Calculated properties

According to r2SCAN+rVV10, SbCl₄F (I4̄, #82) has a m*_DOS (electrons) of 0.70 mₑ, an effective DOS Nc (T = 300 K) of 1.5e+19 cm⁻³, an energy separation between the two lowest conduction bands of 0.92 eV, an effective mass of holes of 29 mₑ, an effective hole mass for density of states calculations of 20 mₑ and an effective DOS Nv (T = 300 K) of 2.3e+21 cm⁻³.